Computed values

## HfZrTa2Ge2 (I4mm), under uniaxial strain of -1% in the [110] direction
DFT (r2SCAN) results
DOS near E_F (about ±0.2 eV): 0.400 states/eV per atom
energy relative to the unstrained structure: 1.893 meV atom⁻¹
uniaxial tensile stress (negative in compression): -3.441 GPa

## RbK3N4F2 (Cm), under 5 GPa
DFT-PBEsol results
DOS near E_F (about ±0.2 eV): 0.394 states/eV per atom

## Nb2MoRu4Cu (P4/mmm), with the lattice vectors of Nb2MoRu4Ag
DFT-PBEsol results
DOS near E_F (about ±0.2 eV): 0.855 states/eV per atom

## PdPt5Fe2 (I4/mmm)
DFT-PBEsol results
remark: not the ground state
DOS near E_F (about ±0.2 eV): 1.141 states/eV per atom
near-E_F spin polarization: -41.83 %
arithmetic mean of the Voigt and Reuss shear moduli: 90.80 GPa
VRH Young's modulus: 242.5 GPa
elastic tensor component C11: 398.2 GPa
elastic tensor component C12: 147.1 GPa

## SrAg2GeP (I4mm)
optB88-vdW results
DOS near E_F (about ±0.2 eV): 0.224 states/eV per atom

## TiTaGe (I4/mmm)
HSE12+SOC results
DOS near E_F (about ±0.2 eV): 0.370 states/eV per atom

## PdIn (Pm-3m), +1.6% uniaxial strain along [110]
DFT (r2SCAN) results
DOS near E_F (about ±0.2 eV): 0.312 states/eV per atom
mean magnitude of the group velocity on the Fermi surface: 11.12 10⁵ m/s
energy relative to the unstrained structure: 1.006 meV atom⁻¹
uniaxial tensile stress (negative in compression): 1.643 GPa

## inverse Heusler Mn2RuSn (F-43m), (111)-plane biaxial strain: -1%
BEEF-vdW results
DOS near E_F (about ±0.2 eV): 1.024 states/eV per atom
mean magnitude of the group velocity on the Fermi surface: 2.023 10⁵ m/s
near-E_F spin polarization: -52.13 %
maximum atom-resolved spin moment: 3.445 μ_B

## MgLaAl2 (P4/mmm)
DFT (LDA) results
DOS near E_F (about ±0.2 eV): 0.476 states/eV per atom

## Rh2In2Sn (P-3m1), (0001)-plane biaxial strain: +3%
DFT (r2SCAN) results
DOS near E_F (about ±0.2 eV): 0.458 states/eV per atom
energy relative to the unstrained structure: 25.09 meV atom⁻¹
average in-plane stress (tensile positive): 6.702 GPa

## Cu2SnSb (R3m)
r2SCAN+SOC results
DOS near E_F (about ±0.2 eV): 0.400 states/eV per atom
mean magnitude of the group velocity on the Fermi surface: 9.372 10⁵ m/s

## γ′-Ni4N, (001)-plane biaxial strain: +1.2%
WC results
DOS near E_F (about ±0.2 eV): 1.686 states/eV per atom
near-E_F spin polarization: -45.95 %
maximum atom-resolved spin moment: 0.658 μ_B
energy relative to the unstrained structure: 4.298 meV atom⁻¹
average in-plane stress (tensile positive): 4.933 GPa